Si4Ge3C (#215)
functional: revTPSS
remark: doubtful
density of states within about 0.2 eV of the Fermi level: 0.061 states/eV per atom

GdNi5 (#191), uniaxial strain ∥ [11-20]: -1.5%
functional: LDA+U
density of states within about 0.2 eV of the Fermi level: 1.126 states/eV per atom
spin polarisation near the Fermi level: 15.70 %
largest spin moment on one atom: 6.936 μB

ScCoO3 (#99), under an applied pressure of 3 GPa
functional: r2SCAN
density of states within about 0.2 eV of the Fermi level: 0.258 states/eV per atom
spin polarisation near the Fermi level: -77.02 %
largest spin moment on one atom: 1.720 μB

CuTi (#63), same cell size and shape as CuZr
functional: PBE
density of states within about 0.2 eV of the Fermi level: 1.630 states/eV per atom